First-principles data

amorphous oxide of Ga and Zn in the atomic ratio 1:2, O atom (bonded to 2 Ga and 1 Zn at 1.85 to 1.93 Å), pristine, quenched model 6
functional: LAK on r²SCAN geometries
remark: such values missed their lab check; a learned potential made the glass
quadrupole coupling C_Q of ¹⁷O: 2.46 MHz

Mo(N(CH3)2)4 adsorbed on the Mo(321) surface carrying 16.2 preadsorbed B atoms per nm², slab cell with a surface area of 1.67 nm²
functional: RPBE//rev-vdW-DF2
remark: the same calculation in rev-vdW-DF2 missed its lab check on clean surfaces; includes a transfer of charge that depends on the cell, and is probably overstated
adsorption energy (negative if bound): 0.09 eV

gas-phase protolysis of the Ta–Cp bond in TaCp(CO)4 by HBr, giving TaBr(CO)4 + CpH
functional: PW6B95-D3(BJ)//ωB97X-D3(BJ)
remark: the same calculation in ωB97M-V missed its lab check on transition metals' reaction enthalpies
reaction enthalpy at 298 K: 93.0 kJ/mol

8-formula-unit BaZrO3 perovskite supercell with 1 Cd substituted for Ba, at zero stress, Pm phase, pseudocubic a ≤ b ≤ c
functional: PBEsol on r²SCAN+rVV10 geometries
remark: not checked against measurements
mean Born effective charge of Zr along a: 6.02 e
mean Born effective charge of Zr along b: 6.14 e
mean Born effective charge of Zr along c: 5.97 e
mean Born effective charge of O along a: -2.90 e
mean Born effective charge of O along b: -2.96 e
mean Born effective charge of O along c: -2.88 e

gaseous Al(iBu)Cl2, name: dichloro(isobutyl)aluminium
functional: G0W0@ωB97X-D3(BJ)//ωB97X-D3(BJ)
remark: not checked against measurements
binding energy of occupied level 2 (counted from the highest, with levels of like energy grouped): 11.7 eV
binding energy of occupied level 3 (counted from the highest, with levels of like energy grouped): 12.0 eV
binding energy of occupied level 4 (counted from the highest, with levels of like energy grouped): 12.1 eV
binding energy of occupied level 5 (counted from the highest, with levels of like energy grouped): 12.3 eV
binding energy of occupied level 6 (counted from the highest, with levels of like energy grouped): 12.5 eV
binding energy of occupied level 7 (counted from the highest, with levels of like energy grouped): 13.1 eV

Sc-doped polar orthorhombic Hf0.75Zr0.25O2 (Pca2₁) with Sc on 6.25% of cation sites and charge-compensating vacancies on 1.56% of O sites, zero external stress, single Hf23Zr7Sc2O63 SQS cell, concerted ferroelectric switching via tetragonal geometry
functional: LDA
remark: the same calculation in r2SCAN+rVV10 missed its lab check; real films switch at far lower fields
intrinsic coercive field from the path's steepest slope (forward): 12.6 MV/cm
intrinsic coercive field from the path's steepest slope (backward): 12.7 MV/cm

a single Fe adatom on bare rutile TiO2(110), unreacted with the surface
functional: HSE06+D3(BJ)//r²SCAN+rVV10
remark: the same calculation in r2SCAN+rVV10 missed its lab check; the program warned about an electronic state; depends on the slab's thickness
binding energy against the free atom (positive if bound): 2.05 eV

h-boron nitride, (Si_B + O_N) complex, at the measured lattice, charge +1, spin 1/2, about Cs symmetry, nucleus: O with 2 B at 1.47 Å and 1 Si at 1.75 Å, part of the defect, 1.75 Å from the atom with the most spin
functional: HSE06
principal ¹⁷O hyperfine value (smallest in size): -63.5 MHz
principal ¹⁷O hyperfine value (middle in size): -64.1 MHz
principal ¹⁷O hyperfine value (largest in size): -94.8 MHz
core-polarization part of the isotropic ¹⁷O hyperfine coupling: 7.20 MHz